Computed values

DFT (r2SCAN) run on intermetallic Ba4Pd3 (space group #220) finished: unscreened plasma energy of the conduction electrons = 1.98 eV, energy of the lowest-lying plasmon = 7.22 eV, solar energy absorption of an opaque layer = 54 %, daylight transmission at 10 nm thickness = 41 %, absorptive part ε_2 of the interband dielectric function averaged from 800 to 2500 nm = 17
DFT (r2SCAN) run on intermetallic MoRh5Pt2 (space group #55) finished: unscreened plasma energy of the conduction electrons = 4.58 eV, minimum unscreened ħω_p over polarizations = 4.11 eV, energy of the lowest-lying plasmon = 9.13 eV, Q_LSP (−ε′/ε″) at 633 nm = 0.61, solar energy absorption of an opaque layer = 23 %, daylight transmission at 10 nm thickness = 8 %
DFT (r2SCAN) run on BaPt2Ga2 (space group P4/nmm) finished: unscreened plasma energy of the conduction electrons = 4.60 eV, minimum unscreened ħω_p over polarizations = 2.65 eV, energy of the lowest-lying plasmon = 12.00 eV, Q_LSP (−ε′/ε″) at 633 nm = 0.68, solar energy absorption of an opaque layer = 36 %, daylight transmission at 10 nm thickness = 36 %
DFT (r2SCAN) run on intermetallic HfPd6In5 (space group #65) finished: unscreened plasma energy of the conduction electrons = 4.42 eV, minimum unscreened ħω_p over polarizations = 3.48 eV, energy of the lowest-lying plasmon = 12.38 eV, Q_LSP (−ε′/ε″) at 633 nm = 0.20, solar energy absorption of an opaque layer = 39 %, daylight transmission at 10 nm thickness = 27 %
DFT (r2SCAN) run on La3Pd4Ge2Si2 (space group #71) finished: unscreened plasma energy of the conduction electrons = 3.39 eV, minimum unscreened ħω_p over polarizations = 2.71 eV, energy of the lowest-lying plasmon = 13.22 eV, Q_LSP (−ε′/ε″) at 633 nm = 0.04, solar energy absorption of an opaque layer = 47 %, daylight transmission at 10 nm thickness = 44 %
DFT (r2SCAN) run on La3Rh7Pd2 (space group R-3m) finished: unscreened plasma energy of the conduction electrons = 3.29 eV, minimum unscreened ħω_p over polarizations = 2.67 eV, energy of the lowest-lying plasmon = 10.26 eV, Q_LSP (−ε′/ε″) at 633 nm = 0.28, solar energy absorption of an opaque layer = 36 %, daylight transmission at 10 nm thickness = 20 %
DFT (r2SCAN) run on intermetallic Mg6NiCu (space group #38) finished: unscreened plasma energy of the conduction electrons = 6.18 eV, minimum unscreened ħω_p over polarizations = 5.64 eV, energy of the lowest-lying plasmon = 11.93 eV, Q_LSP (−ε′/ε″) at 633 nm = 1.0, solar energy absorption of an opaque layer = 22 %, daylight transmission at 10 nm thickness = 20 %
DFT (r2SCAN) run on PrO (space group Fm-3m) finished: unscreened plasma energy of the conduction electrons = 7.53 eV, energy of the lowest-lying plasmon = 3.83 eV, interband absorption edge = 1.08 eV, width of the transparent window on the high-energy side of the plasmon = 1.60 eV, Q_LSP (−ε′/ε″) at 633 nm = 4.1, solar energy absorption of an opaque layer = 14 %
DFT (r2SCAN) run on scandium platinum sulfide Sc2PtS (space group #63) finished: unscreened plasma energy of the conduction electrons = 3.88 eV, minimum unscreened ħω_p over polarizations = 1.78 eV, energy of the lowest-lying plasmon = 15.68 eV, solar energy absorption of an opaque layer = 51 %, daylight transmission at 10 nm thickness = 41 %, hyperbolic window width = 0.00 eV
DFT (r2SCAN) run on tantalum silicide Ta6Si5 (space group #72) finished: unscreened plasma energy of the conduction electrons = 2.71 eV, minimum unscreened ħω_p over polarizations = 2.15 eV, energy of the lowest-lying plasmon = 21.14 eV, solar energy absorption of an opaque layer = 44 %, daylight transmission at 10 nm thickness = 25 %, hyperbolic window width = 0.00 eV
DFT (r2SCAN) run on CaCo2GeC (space group #63) finished: unscreened plasma energy of the conduction electrons = 3.70 eV, minimum unscreened ħω_p over polarizations = 3.39 eV, energy of the lowest-lying plasmon = 16.47 eV, solar energy absorption of an opaque layer = 49 %, daylight transmission at 10 nm thickness = 23 %, hyperbolic window width = 0.00 eV
DFT (r2SCAN) run on TaSn2 (space group Fddd) finished: unscreened plasma energy of the conduction electrons = 3.64 eV, minimum unscreened ħω_p over polarizations = 3.25 eV, energy of the lowest-lying plasmon = 16.70 eV, solar energy absorption of an opaque layer = 45 %, daylight transmission at 10 nm thickness = 22 %, hyperbolic window width = 0.00 eV
DFT (r2SCAN) run on indium antimonide In8Sb (space group #139) finished: unscreened plasma energy of the conduction electrons = 7.42 eV, minimum unscreened ħω_p over polarizations = 7.28 eV, energy of the lowest-lying plasmon = 11.39 eV, Q_LSP (−ε′/ε″) at 633 nm = 1.7, solar energy absorption of an opaque layer = 14 %, daylight transmission at 10 nm thickness = 14 %
DFT (r2SCAN) run on intermetallic In8GaBi2 (space group #71) finished: unscreened plasma energy of the conduction electrons = 5.57 eV, minimum unscreened ħω_p over polarizations = 5.33 eV, energy of the lowest-lying plasmon = 11.55 eV, Q_LSP (−ε′/ε″) at 633 nm = 1.5, solar energy absorption of an opaque layer = 18 %, daylight transmission at 10 nm thickness = 14 %
DFT (r2SCAN) run on LaNiBN (space group #129) finished: unscreened plasma energy of the conduction electrons = 4.64 eV, minimum unscreened ħω_p over polarizations = 3.80 eV, energy of the lowest-lying plasmon = 12.85 eV, solar energy absorption of an opaque layer = 49 %, daylight transmission at 10 nm thickness = 42 %, hyperbolic window width = 0.00 eV
DFT (r2SCAN) run on Ti3C2Bi (space group #194) finished: unscreened plasma energy of the conduction electrons = 4.91 eV, minimum unscreened ħω_p over polarizations = 2.72 eV, energy of the lowest-lying plasmon = 15.40 eV, Q_LSP (−ε′/ε″) at 633 nm = 0.07, solar energy absorption of an opaque layer = 42 %, daylight transmission at 10 nm thickness = 32 %
DFT (r2SCAN) run on intermetallic MgPd9Ga2 (space group #123) finished: unscreened plasma energy of the conduction electrons = 4.51 eV, minimum unscreened ħω_p over polarizations = 4.17 eV, Q_LSP (−ε′/ε″) at 633 nm = 0.09, solar energy absorption of an opaque layer = 35 %, daylight transmission at 10 nm thickness = 17 %, hyperbolic window width = 0.00 eV
DFT (r2SCAN) run on intermetallic Zr3Pt2In3 (space group #189) finished: unscreened plasma energy of the conduction electrons = 3.13 eV, minimum unscreened ħω_p over polarizations = 2.33 eV, energy of the lowest-lying plasmon = 13.65 eV, Q_LSP (−ε′/ε″) at 633 nm = 0.08, solar energy absorption of an opaque layer = 41 %, daylight transmission at 10 nm thickness = 21 %
DFT (r2SCAN) run on intermetallic Ba2RhAg2 (space group #12) finished: unscreened plasma energy of the conduction electrons = 2.68 eV, minimum unscreened ħω_p over polarizations = 2.29 eV, energy of the lowest-lying plasmon = 8.27 eV, solar energy absorption of an opaque layer = 50 %, daylight transmission at 10 nm thickness = 33 %, hyperbolic window width = 0.00 eV
DFT (r2SCAN) run on intermetallic Mg2Zr2Zn15 (space group #166) finished: unscreened plasma energy of the conduction electrons = 3.70 eV, minimum unscreened ħω_p over polarizations = 3.48 eV, energy of the lowest-lying plasmon = 13.19 eV, solar energy absorption of an opaque layer = 40 %, daylight transmission at 10 nm thickness = 15 %, hyperbolic window width = 0.00 eV
DFT (r2SCAN) run on α-ThSi2-type LaSi2 (space group I41/amd) finished: unscreened plasma energy of the conduction electrons = 4.97 eV, minimum unscreened ħω_p over polarizations = 4.76 eV, energy of the lowest-lying plasmon = 14.53 eV, Q_LSP (−ε′/ε″) at 633 nm = 0.19, solar energy absorption of an opaque layer = 40 %, daylight transmission at 10 nm thickness = 28 %
DFT (r2SCAN) run on intermetallic La3Ir2Ga3 (space group #63) finished: unscreened plasma energy of the conduction electrons = 3.24 eV, minimum unscreened ħω_p over polarizations = 2.81 eV, energy of the lowest-lying plasmon = 13.17 eV, Q_LSP (−ε′/ε″) at 633 nm = 0.06, solar energy absorption of an opaque layer = 41 %, daylight transmission at 10 nm thickness = 25 %
DFT (r2SCAN) run on vanadium nickel germanide V2NiGe (space group #123) finished: unscreened plasma energy of the conduction electrons = 3.93 eV, minimum unscreened ħω_p over polarizations = 2.64 eV, energy of the lowest-lying plasmon = 19.04 eV, solar energy absorption of an opaque layer = 43 %, daylight transmission at 10 nm thickness = 21 %, hyperbolic window width = 0.00 eV
DFT (r2SCAN) run on intermetallic Ti2NbFe (space group #123) finished: unscreened plasma energy of the conduction electrons = 4.64 eV, minimum unscreened ħω_p over polarizations = 3.62 eV, energy of the lowest-lying plasmon = 10.13 eV, Q_LSP (−ε′/ε″) at 633 nm = 0.16, solar energy absorption of an opaque layer = 38 %, daylight transmission at 10 nm thickness = 19 %